## PCl3 on the bare (001) surface of TiSi2 in the C54 structure, non-dissociative adsorption, θ = 0.64 nm⁻²
optB88-vdW results
remark: the thin slab distorts; the surface is metastable, as it has a lower form; at best metastable, as a reacted form is lower in r2SCAN+rVV10
shortest bond length between an P atom of the adsorbate and an Ti atom of the surface: 2.45 Å